Calculated properties

Task: estimate the PBEsol on HSE06 geometries result for In on C's site in C in Fd-3m (charge +1, spin 1, about C3v symmetry, nucleus: C with 4 C at 1.50 to 1.57 Å, 1.5 Å from the atom with the most spin, mean of 6 alike).
Answer: isotropic ¹³C hyperfine coupling a -3.90 MHz, axial ¹³C hyperfine coupling b (A∥ = a + 2b) 1.49 MHz and net spin on the atom (in its Voronoi cell) 0.023 electrons

Task: estimate the HSE06 on r2SCAN geometries result for an O atom (bonded to 2 Ga and 1 Zn; 3.40 Å from the defect) at interstitial H (charge -1; as a hydroxyl; nearest metals Ga at 2.5 Å, In at 2.6 Å, In at 2.7 Å, In at 3.0 Å and In at 3.2 Å) in amorphous indium gallium zinc oxide with an atomic ratio of In:Ga:Zn = 2:3:1 (remark: such values missed their lab check; a learned potential made the glass; it may ionize in a larger cell; metals trap two of the electrons, and in HSE06 such forms are almost never as stable as charge +1).
Answer: quadrupole coupling C_Q of ¹⁷O -4.85 MHz

Task: estimate the HSE06 result for near-interfacial Cl_i defect in an a-SiO2/a-InGaZnO4 stack (d = 0.1 Å from interface 2 into a-InGaZnO4, bonding: 1 O (q = +1), 1 In + 1 Si (q = -1)) (remark: one site in one model; this method missed its lab check; includes rebonding).
Answer: mass-weighted displacement ΔQ between the charge states (+1/-1) 17.8 amu^½ Å

Q: What does TASK on r2SCAN geometries give for Hf-doped GaAs (F-43m, 6.25% of Ga sites substituted, 1.4×10²¹ cm⁻³) (periodic charge-neutral doping, pristine r2SCAN lattice constants, SOC not included) (remark: not checked against measurements)?
A: The band velocity relative to the undoped band's (corrected for the array's band folding, conduction band, at the level that one electron per dopant would reach) is 0.86, the spectral weight kept by the unfolded band (conduction band, at the level that one electron per dopant would reach) is 63 %, the share of the band on Hf (conduction band, at the level that one electron per dopant would reach) is 14 % and the share of the band on the replaced atom before doping (conduction band, at the level that one electron per dopant would reach) is 3.7 %.

Task: estimate the HISS result for an oxygen vacancy (V_O) in the vicinity of the β-Ga2O3(-201)/amorphous Al2O3 interface (3.1 Å from interface 1 in a-Al2O3, coordinated by 3 Al) (remark: one site in one model; a metastable level in HSE06; the same calculation in HSE06 missed its lab check).
Answer: transition level above valence band of β-Ga2O3 (+1/0) 5.17 eV

Q: What does PBEsol ΔSCF on r2SCAN+rVV10 geometries give for an N atom (in C8H21N2Si; bonded to 2 C and Si, and to W of the surface) of reacted SiH2(NEt2)2 (split into C8H21N2Si (on W) and H (on W)) on bare W(110) (coverage 0.67 per nm²) (remark: not checked against measurements; other products may be lower)?
A: The core-level N 1s binding-energy shift (relative to N bonded to 2 C and Si in gaseous SiH2(NEt2)2, after adding the adsorbate-free surface's work function) is 0.38 eV.

Q: What does LAK on r2SCAN geometries give for an In atom (neighbours O at 2.05, 2.09 and 2.14 Å; nearest metal Zn at 3.03 Å; 3.3 Å from the defect) with the most spin in its sphere at an O vacancy holding one H (charge 0; as H on metal; the missing O was bonded to 2 In and 2 Zn; nearest metals Zn at 1.8 Å, Zn at 2.0 Å, Ga at 3.3 Å, In at 3.3 Å and In at 3.4 Å) in low-density amorphous InGaZnO4 (5.24 g/cm³) (remark: a learned potential made the glass; it may ionize in a larger cell; this form is never the stable one in HSE06)?
A: The net s spin on the atom (in its PAW sphere) is 0.169 electrons, the net p spin on the atom (in its PAW sphere) is 0.069 electrons and the net d spin on the atom (in its PAW sphere) is 0.003 electrons.

Q: What does HSE06+D3(BJ)//r2SCAN+rVV10 give for Re_6 on clean GaAs(110) (prior to any reaction with the substrate) (remark: the same calculation in r2SCAN+rVV10 missed its lab check; may include a change of the surface itself; a larger cell may hold a lower, longer shape; rests on an intact structure that is metastable against reacting with the surface; the flat form isn't level)?
A: The energy of the heaped or upright form less the flat-lying form is -2.22 eV.

Task: estimate the r2SCAN+rVV10 result for the reaction WF6 → WF5* + F* (dissociative adsorption) on bare Cu2O(111) (simulation cell of area 1.24 nm²) (remark: other bonds change too).
Answer: length of the new W-O bond in the product 1.84 Å and length of the new F-Cu bond in the product 1.79 Å

Task: estimate the HSE06 result for C on O's site in HfO2 in Pca21 (on the O site with 3 Hf neighbours at a mean 2.10 Å, net spin 1 μB at charge +1 and 0 μB at charge 0, in a metastable form at charge +1).
Answer: mass-weighted displacement ΔQ between the charge states (+1/0) 3.09 amu^½ Å and largest displacement of an atom between the charge states (+1/0) 0.15 Å

Task: estimate the harmonic transition-state theory on optB88-vdW//rev-vdW-DF2 result for the dissociation of adsorbed HCOOH to adsorbed HCO and OH on the Mo(321) surface with N(CH3)2 preadsorbed at a coverage of 3.6 nm⁻² (A = 1.11 nm²) (remark: the same calculation in rev-vdW-DF2 missed its lab check on clean surfaces' barriers; any barrier to entering the layer is left out; only an estimate, as no saddle converged).
Answer: log10 of the reaction probability per collision from the gas (300 °C, if the layer doesn't block it) 0.0

Task: estimate the rev-vdW-DF2 result for the reaction ScCl3* + H* → ScCl2* + HCl* on Sc/Si-terminated ScSi(010) (axes c < a < b) (remark: this method missed its lab check; freeing the products takes more than this barrier; the path's real top is probably higher; only an estimate, as no saddle converged; a reactant or product has no intact minimum).
Answer: activation barrier from the separately adsorbed reactants 3.13 eV

Q: What does r2SCAN molecular dynamics give for one impact of a neutral 25 eV Ar atom on HCl-dosed β-Si3N4(0001) (2.7 nm⁻² HCl on 6.0 nm⁻² NH2 and 6.0 nm⁻² NH) (normal incidence, aimed 0.1 Å from the highest Si atom, on a line passing 1.66 Å from H 4.3 Å above the top and 1.73 Å from N 3.3 Å above the top, slab at 0 K, depth measured below the host's highest atom, negative above it) (remark: the total energy wasn't well conserved; one trajectory, not a mean)?
A: The kinetic energy of the projectile (at 335.2 fs) is 1.85 eV.

Task: estimate the r2SCAN result for RuAl in #221 ([210] tensile deformation with full transverse and shear relaxation) (remark: past the first instability in r2SCAN).
Answer: transverse strain (perpendicular to the load and to [001], at 22.5% tensile strain) -4.6 %

Task: estimate the HSE06-D3(BJ)//r2SCAN+rVV10 result for the reaction AsH3(g) → AsH2* + H* (dissociative adsorption; AsH2 goes to the In atom and H to the As atom) at two bonded surface atoms (bare In and bare As) on clean InAs (110) facet (surface supercell of 1.57 nm²) (remark: r2SCAN+rVV10 missed its lab check on barriers).
Answer: activation barrier (from the adsorbed state) 1.24 eV, transition-state energy (relative to the separated reactants) 0.49 eV and reverse barrier 1.36 eV

Task: estimate the RPBE//rev-vdW-DF2 result for Mo(PF3)5 on Si-terminated Mo5Si3(110) (remark: the same calculation in rev-vdW-DF2 missed its lab check).
Answer: formation energy (against Mo(s), HF(g), PH3(g) and H2(g)) -5.58 eV

Q: What does HSE06 ΔSCF on r2SCAN geometries give for an O atom (of a hydroxyl; neighbours In at 2.17 Å (which has 6 O), In at 2.18 Å (6 O), Zn at 2.19 Å (4 O); H at 0.970 Å; 0.97 Å from the defect) at an O vacancy holding two H (charge +2; as one H on metal and a hydroxyl; the missing O was bonded to 1 In and 3 Zn; nearest metals Zn at 1.7 Å, In at 1.9 Å, Zn at 2.2 Å, Zn at 2.7 Å and In at 3.3 Å) in In-Zn-O in the amorphous phase (In:Zn at. ratio 1:2) (remark: a learned potential made the glass; without the cell's charged background, about 0.2 eV higher per unit of positive charge)?
A: The core-level O 1s binding-energy shift (relative to its element's mean in the defect-free film) is 1.99 eV.

Task: estimate the DD-PBE0 result for H interstitial in amorphous In-Mg-Zn-O (In:Mg:Zn = 3:1:2) (remark: a learned potential made the glass; not checked against measurements; in r2SCAN it would probably ionise first at some sites).
Answer: standard deviation over sites of the lowest single-hop barrier (charge -1, H moves among the metals) 0.35 eV

Q: What does r2SCAN give for an O atom (bonded to 3 Ga; 2.87 Å from the defect) at an O vacancy (charge 0; the missing O was bonded to 3 Ga; nearest metals Ga at 1.4 Å, Ga at 1.7 Å, Ga at 2.0 Å, Ga at 3.3 Å and Ga at 3.7 Å) in amorphous indium gallium zinc oxide with an atomic ratio of In:Ga:Zn = 1:4:1 (remark: such values missed their lab check; a learned potential made the glass; includes a lasting rearrangement of the glass)?
A: The quadrupole coupling C_Q of ¹⁷O is 5.54 MHz and the field-gradient asymmetry η is 0.34.

Q: What does r2SCAN+rVV10 + harmonic transition-state theory on rescaled r2SCAN geometries and vibrations give for C diffusing interstitially in Nb2N in #162 (stable site: C in place of N, N pushed out, slowest path, the [001] direction) (remark: not checked against measurements; the lowest interstitial has a host atom off its site, which may take a high barrier to reach; in the undisturbed crystal it would dissolve less, bind to vacancies more strongly and perhaps move faster; reaching this path from the most stable site may cost more)?
A: The log10 of the diffusivity in m²/s (100 °C) is -52.8, the log10 of the diffusivity in m²/s (400 °C) is -31.9, the log10 of the diffusivity in m²/s (800 °C) is -22.3, the activation energy of diffusion (Arrhenius slope at 400 °C) is 3.47 eV and the log10 of the diffusion prefactor D0 in m²/s (400 °C) is -5.9.

Q: What does HISS give for a near-interface interstitial H atom in the Al2O3-on-Al0.25Ga0.75N(0001) stack (5.0 Å into the Al0.25Ga0.75N from interface 2, the N face, (000-1), of Al0.25Ga0.75N against Al2O3, bonded to 1 N at charge +1, bonded to 2 Al + 1 Ga at charge -1) (remark: one site in one model; the same calculation in HSE06 missed its lab check)?
A: The transition level above valence band of Al0.25Ga0.75N (+1/-1) is 3.71 eV.

Q: What does HSE06 ΔSCF on r2SCAN+rVV10 geometries give for an N atom (bonded to 2 C and Hf, and to Al of the surface; one of 3 alike) of intact adsorbed Hf(NEtMe)4 on pristine AlN(10-10) (coverage = 0.59/nm2) (remark: its lab check passed, but had no case like this; partly dissociated, with a bond stretched by over 18%; at best metastable, as a reacted form is lower)?
A: The core-level N 1s binding energy (from the vacuum level of the adsorbate-free surface, calibrated to one measured line) is 403.35 eV and the core-level N 1s binding-energy shift (relative to the substrate's own line) is 2.23 eV.

Task: estimate the PBEsol on r2SCAN geometries result for a Cu-on-Si substitution in TiSi in #62 (rich limits from the elemental reference phases or the onset of spontaneous vacancy formation, neglecting secondary compound phases) (remark: not checked against measurements).
Answer: solution energy (Ti-rich, Cu from bulk Cu) -0.29 eV and solution energy (Si-rich, Cu from bulk Cu) 1.42 eV

Q: What does collision theory for hard spheres 5 Å across give for the ligand redistribution MoBr4(g) + AlI3(g) → MoBr3I(g) + AlBrI2(g) (remark: not checked against measurements; no saddle was found, and the real rate may be far lower)?
A: The log10 of an upper bound on the rate constant in cm³ molecule⁻¹ s⁻¹ (100 °C, high-pressure limit) is -9.8, the log10 of an upper bound on the rate constant in cm³ molecule⁻¹ s⁻¹ (200 °C, high-pressure limit) is -9.8, the log10 of an upper bound on the rate constant in cm³ molecule⁻¹ s⁻¹ (300 °C, high-pressure limit) is -9.7 and the log10 of an upper bound on the rate constant in cm³ molecule⁻¹ s⁻¹ (400 °C, high-pressure limit) is -9.7.

Q: What does r2SCAN ΔSCF give for a La–La defect pair (La_{Hf}–La_{Zr}) in HfZrO4 in #7 (polar orthorhombic phase, Hf and Zr in alternate (001) planes, charge 0, atom: O with 1 O at 1.50 Å, 2 Hf at 2.21 to 2.27 Å and 1 Zr at 2.40 Å, 4.5 Å from the defect) (remark: such values missed their lab check; less sure, as charge may have moved towards the hole)?
A: The core-level O 1s binding-energy shift (relative to the same site in the perfect crystal) is 3.06 eV, the core-level O 1s binding-energy shift (relative to the mean over O's sites in the perfect crystal) is 2.84 eV and the final-state (screening) part of the O 1s shift (relative to the same site in the perfect crystal) is -0.07 eV.

Q: What does PBEsol (partly with r2SCAN force constants) + T-matrix and Boltzmann transport give for Pd on Ga's site in beta-Ga2O3 in C2/m (octahedral Ga site, charge +1, no free-carrier scattering, 1e20 defects/cm³, 300 K, relaxation-time approximation) (remark: the same calculation in r2SCAN missed its lab check on dopants that give free carriers; the defect's scattering is probably a little low)?
A: The phonon frequency (below which 50% of the heat is carried) is 2.2 THz and the phonon mean free path (below which 50% of the heat is carried) is 76 nm.

Task: estimate the ωB97M-V/SMD//B3LYP-D4 result for the second intermediate in the aqueous cleavage of the Sn-O bond of Sn(OH)F2-OSn(OH)3 (a cluster model of SnO2) by HF2⁻ (3 further explicit waters, etchant at 1 mol/L, a path on which the metal first binds the new group; at this point: with the bond whole and a new group other than water on the metal).
Answer: Sn-O Wiberg bond order (bond to the leaving group) 0.41, intrinsic atomic orbital charge on the central Sn 2.10 e and intrinsic atomic orbital charge on the leaving O -0.86 e

Task: estimate the r2SCAN+rVV10 result for the etch step (*O)3SiCl + HCl(g) → (*O)2SiCl2 + *OH (HCl breaking the Si-O back bond) on α-cristobalite SiO2(101) with 4.9 Cl per nm² (1.63 nm² cell) (remark: not checked against measurements).
Answer: adsorption energy before reaction (negative if bound) -0.19 eV, reaction energy (from the separated reactants to the product) 0.79 eV and reaction energy (from the separated reactants to the product, at the best site found) 0.19 eV

Task: estimate the r2SCAN result for a Ga–O defect pair (Ga_{Si}–O_{C}) in 4H-SiC in #186 (energetically preferred configuration in each charge state) (remark: not checked against measurements).
Answer: lowest principal value of the elastic dipole (positive if it expands the crystal) (charge +1, Fermi level at the valence band top) 1.1 eV, middle principal value of the elastic dipole (positive if it expands the crystal) (charge +1, Fermi level at the valence band top) 4.5 eV and highest principal value of the elastic dipole (positive if it expands the crystal) (charge +1, Fermi level at the valence band top) 4.5 eV

Q: What does r2SCAN+rVV10 give for a surface O atom (bonded to H and 2 Al, and to Al of the adsorbate; donating 2 H bonds to O; level with the adsorbate-free surface's top heavy atom; one of 3 alike) beside intact adsorbed AlI3 on hydroxylated α-Al2O3(0001), with 15.3 bridging OH per nm² (coverage 0.73 per nm²)?
A: The bond length O-H is 0.98 Å, the shortest bond length O-Al is 1.90 Å, the longest bond length O-Al is 2.03 Å, the bond length O-Al (to the adsorbate) is 1.97 Å and the shortest hydrogen-bond length from H to its acceptor (donated to O) is 2.08 Å.

Q: What does PBEsol give for the open ledge with line direction [1-100] on the (0001)-oriented surface of Ti in #194 (stepped (11-29) face without reconstruction, monolayer steps, 6.5 Å terrace width, two alternating steps averaged, mean of the 8-coordinate Ti atoms counting bonds up to 3.41 Å)?
A: The outward displacement from the bulk site (normal to the vicinal surface) is -0.17 Å, the mean change in its bond lengths from the bulk is -1.8 % and the centre of its occupied d states (relative to the Fermi level) is -1.04 eV.

Task: estimate the CCSD(T)//ωB97X-D3(BJ) result for the gas-phase dissociative ionization e⁻ + GaMe2(SiMe3) → GaMe(SiMe3) + CH3⁺ + 2 e⁻ (remark: not checked against measurements).
Answer: thermochemical threshold energy at 0 K 12.95 eV